First-principles data

Calculations on a thin (101̄1)-oriented layer of YSi₂ (~8 Å thick, outermost Si replaced by Sn) with HSE06 hybrid DFT yield a work function of 4.02 eV.